r2SCAN+D4 predicts that Sc3SeS (P4/nmm) has a shear modulus of 53 GPa and a Young modulus of 131 GPa.
r2SCAN+rVV10 predicts that GaTaW8Se6S12 (P63/mmc) has a shear modulus of 30 GPa and a Young modulus of 73 GPa.
r²SCAN predicts that LaAc2GaN3 (R-3m) has a shear modulus of 30 GPa and a Young modulus of 82 GPa.
r²SCAN gives Y7Ir16SbO48 (P-31m) a shear modulus of 59 GPa and a Young modulus of 155 GPa.